DFT results

| formula | space group | case | functional | hydrolysis reaction energy ΔE for HF generation [eV per H₂O] |
|---|---|---|---|---|
| Pb₄Y₃F₁₇ | #148 | - | r2SCAN+rVV10 | 0.68 |
| RbAgF₅ | #4 | anion: F | r2SCAN+rVV10 | -2.88 |
| CaZrF6 | P21/m | - | r2SCAN+rVV10 | 0.85 |
| α-PbF₂ | #62 | - | r2SCAN+rVV10 | 0.78 |